DFT results

Within DFT-r2SCAN, Mg3Ga2O6 in R3m (-2.4% equibiaxial strain in (0001), other strain components zero) is found to have an average nearest-neighbour interatomic distance of 1.915 Å, a smallest first-neighbour distance of magnesium of 1.911 Å and a maximum distance from Mg to its first-shell neighbors of 1.946 Å.
Within DFT-r2SCAN, TiMoRu3Ir3 in P4mm (lattice parameters set to TiMoRu3Ni3 values) is found to have an average nearest-neighbour interatomic distance of 2.608 Å and an average Ir-site bond length (12 nearest neighbors) of 2.636 Å.
Within DFT-PBEsol, BaCaMg2 in P4/mmm (on the lattice of BaSrMg2) is found to have an average nearest-neighbour interatomic distance of 3.640 Å and an average Ca-site bond length (8 nearest neighbors) of 3.640 Å.
Within DFT-r2SCAN, CaTiV2O8 in I-4m2 (lattice parameters set to CaZrV2O8 values) is found to have an average nearest-neighbour interatomic distance of 1.809 Å and an average Ti-site bond length (8 nearest neighbors) of 2.196 Å.
Within r2SCAN+D3(BJ), GeBiTe3 in R-3 (uniaxial ε_[1-100] = +4.5%, ε⊥ = 0) is found to have an average nearest-neighbour interatomic distance of 2.680 Å, a smallest first-neighbour distance of tellurium of 2.600 Å and a maximum distance from Te to its first-shell neighbors of 2.609 Å.
ordered SnS0.8Te0.2 in R-3m (lattice parameters set to Pb5S4Te values) was studied in DFT-r2SCAN, where its average nearest-neighbour interatomic distance equals 3.021 Å and its average Sn-site bond length (6 nearest neighbors) equals 3.044 Å.
Within HSE06+D3, TeS2 in R-3m (-3% equibiaxial strain in (0001), other strain components zero) is found to have an average nearest-neighbour interatomic distance of 2.628 Å, a smallest first-neighbour distance of sulfur of 2.628 Å and a maximum distance from S to its first-shell neighbors of 2.628 Å.
Within DFT-HSE06, ordered In0.5Ga0.5As0.5P0.5 in P-4m2 (uniaxial ε_[001] = +1.5%, ε⊥ = 0) is found to have an average nearest-neighbour interatomic distance of 2.491 Å, a smallest first-neighbour distance of phosphorus of 2.428 Å and a maximum distance from P to its first-shell neighbors of 2.560 Å.